DFT results

* clean (0001) facet of Ru, reaction MoCl5 → MoCl4* + Cl* at a full inhibitor layer of bis(dimethylamino)dimethylsilane (bound by SiMe2(NMe2)2 → SiC6H17N2* + ½ H2; 1.9 per nm²), lateral cell area 1.57 nm², under 10 Pa of gas: transition-state theory on r2SCAN+rVV10 (remark: not checked against measurements; an unconfirmed saddle; the inhibitors move aside, over an unknown barrier; with estimated vibrations) decadic logarithm of the reverse reaction rate constant, k in s⁻¹, at 400 °C 11.7, log10 of the probability of reaction per gas-surface collision at 400 °C 0.0
* clean (110) facet of W, reaction Hf(MeCp)2Me2 → HfC13H15* + H* + H* + CH3* (in which further bonds part too; Hf(MeCp)2Me2 = dimethylbis(methylcyclopentadienyl)hafnium), lateral cell area 1.13 nm², under 10 Pa of gas: transition-state theory on optB88-vdW//r2SCAN+rVV10 (remark: r2SCAN+rVV10 missed its lab check on sticking probabilities; a higher saddle may lie on the way; crowded by its periodic images; other bonds change too; with estimated vibrations) decadic logarithm of the reverse reaction rate constant, k in s⁻¹, at 250 °C -10.3, log10 of the probability of reaction per gas-surface collision at 250 °C 0.0
* clean (100) surface of TiN, reaction [C4H7O]* + Ru(tmm)(CO)3 → [C4H7O]Ru(tmm)(CO)2* + CO (Ru(tmm)(CO)3 = tricarbonyl(trimethylenemethane)ruthenium) at a full inhibitor layer of butanal (bound by butanal → C4H7O* + ½ H2; 5.6 per nm²), lateral cell area 1.78 nm², under 10 Pa of gas: transition-state theory on optB88-vdW//r2SCAN+rVV10 (remark: not checked against measurements; an unconfirmed saddle; with estimated vibrations) decadic logarithm of the reverse reaction rate constant, k in s⁻¹, at 250 °C 9.8, log10 of the probability of reaction per gas-surface collision at 250 °C -28.2
* clean (110) facet of Mo, reaction MoOF4 → MoOF3* + F* at a full inhibitor layer of butanethiol (bound by BuSH → C4H9S* + ½ H2; 5.9 per nm²), lateral cell area 1.54 nm², under 10 Pa of gas: transition-state theory on optB88-vdW//r2SCAN+rVV10 (remark: not checked against measurements; from a constrained structure, not a true saddle; its electronic state is in doubt; the inhibitors move aside, over an unknown barrier; the top may be a constrained point on the way into the layer; with estimated vibrations) decadic logarithm of the reverse reaction rate constant, k in s⁻¹, at 400 °C -0.2